Crystal & Symmetry & Functional & Result \\
\hline
As2Mn2Zn & C2/m & r²SCAN+rVV10, averaged at 300 K & average hole effective mass 0.88 m_0 \\
calcium metaantimonate & P321 & r²SCAN, averaged at 300 K & average hole effective mass 12.82 m_0 \\
As3Ga4P & P-43m & r²SCAN+rVV10, averaged at 300 K & average hole effective mass 0.37 m_0 \\
AgAuCl2 & Pccm & r²SCAN, averaged at 300 K & average hole effective mass 0.51 m_0 \\
antimony sulfoiodide & C2/m & r²SCAN, averaged at 300 K & average hole effective mass 1.44 m_0 \\
O7Si2Tl6 & R-3 & r²SCAN, averaged at 300 K & average hole effective mass 2.88 m_0 \\
SbTeI & C2/m & r²SCAN+rVV10, averaged at 300 K & average hole effective mass 0.81 m_0 \\
CsO2Y & P63/mmc & a calculation of effective masses (r²SCAN on HSE06's structure, without spin-orbit coupling) & average hole effective mass 1.89 m_0; electron density-of-states effective mass 1.19 m_0; smallest principal value of the conduction-band effective mass tensor 0.41 m_0; largest principal value of the conduction-band effective mass tensor 0.78 m_0; vertical energy gap from the conduction band edge to the next band up 0.61 eV; density of states effective mass of holes mdh 2.08 m_0 \\
CaO6Rb2Te2 & R-3m & r²SCAN, averaged at 300 K & average hole effective mass 5.49 m_0 \\
InGaTe2 & Pm & a calculation of effective masses (r²SCAN on HSE06+D3's structure, without spin-orbit coupling) & average hole effective mass 0.23 m_0; electron density-of-states effective mass 0.47 m_0; smallest principal value of the conduction-band effective mass tensor 0.22 m_0; largest principal value of the conduction-band effective mass tensor 0.35 m_0; vertical energy gap from the conduction band edge to the next band up 0.03 eV; density of states effective mass of holes mdh 0.37 m_0 \\
As2Mg5Sb2Sr & P-3m1 & r²SCAN, without spin-orbit coupling, averaged at 300 K & average hole effective mass 1.12 m_0 \\
zinc phosphorus triselenide & R-3 & r²SCAN, averaged at 300 K & average hole effective mass 0.75 m_0 \\
As2Se2SiZn3 & P-4m2 & a calculation of effective masses (r²SCAN on HSE06's structure, without spin-orbit coupling) & average hole effective mass 0.55 m_0; electron density-of-states effective mass 0.13 m_0; smallest principal value of the conduction-band effective mass tensor 0.14 m_0; largest principal value of the conduction-band effective mass tensor 0.17 m_0; vertical energy gap from the conduction band edge to the next band up 0.19 eV; density of states effective mass of holes mdh 1.59 m_0 \\
Ag2BrCl & R-3m & r²SCAN, averaged at 300 K & average hole effective mass 0.72 m_0 \\
Br4Li2Mn & Cmmm & r²SCAN+U+rVV10, averaged at 300 K & average hole effective mass 1.63 m_0 \\
F4FeITl2 & P4/mmm & r²SCAN, averaged at 300 K & average hole effective mass 0.61 m_0 \\